Computed values

compound & system & functional & remark & core-level In 3d binding-energy shift (relative to its element's mean in the defect-free film) [eV] \\
\hline
InGaZnO₄ in the amorphous phase & In atom (neighbours O at 2.10, 2.12, 2.16, 2.19, 2.22 and 2.39 Å; nearest metal In at 3.21 Å), defect-free, quenched sample 2 & HSE06 ΔSCF on r²SCAN geometries & not checked against measurements; a learned potential made the glass & -0.10 \\